Computed values

[r²SCAN+rVV10 shifted to the HSE06 gap] monoclinic Ge1 O4 Rb2 Tl2 [No. 11]: n(0) = 2.16, optical dielectric constant = 4.67, refractive index n (λ = 589 nm) = 2.35, long-wavelength birefringence = 0.103, double refraction for 589 nm light = 0.170, threshold energy for direct absorption of 1 per micrometer = 2.74 eV
[r2SCAN] monoclinic intermetallic La3ZnSn3 [No. 12], 119Sn Mössbauer spectrum: average isomer shift relative to CaSnO3 or SnO2 = 1.94 mm/s
[r2SCAN] tetragonal intermetallic Sc5AuIn4 [No. 123]: density of states at the Fermi level = 0.65 per eV per atom
[r2SCAN] rhombohedral intermetallic Zr2TaFe8Al [No. 160]: average volume of zirconium atoms by Bader partitioning = 13.5 Å³, average volume of tantalum atoms by Bader partitioning = 16.5 Å³, average volume of iron atoms by Bader partitioning = 13.9 Å³, average volume of aluminum atoms by Bader partitioning = 12.6 Å³